[HSEsol] chalcopyrite copper gallium diselenide, +2.25% biaxial strain in the (110) plane, other dimensions held: computed band gap = 1.24 eV; vs lab value: unstrained CuGaSe2 (chalcopyrite, I-42d): band gap = 1.68 eV (300 K)
[hybrid DFT (HSE06)] K2ScSbTeS3 (space group Pm): computed band gap = 1.90 eV
[DD-PBE0] CsNaIn2Br4 (space group P2/m): computed band gap = 3.48 eV
[LC-ωPBE] lithium aluminum telluride (space group P3m1): computed band gap = 5.71 eV
[EV93] K2HfF4BrCl (space group Cm): computed band gap = 5.63 eV
[LAK] Hf2Ta2CN3 (space group Pmmm): computed band gap = 0.00 eV
[AM05+SOC] B2 RhAl (space group Pm-3m), +2% biaxial strain in the (111) plane, other dimensions held: computed band gap = 0.00 eV
[DD-r2SCANH] PtSr2O4 (space group Cmmm), on the lattice of Ca2PtO4: computed band gap = 3.36 eV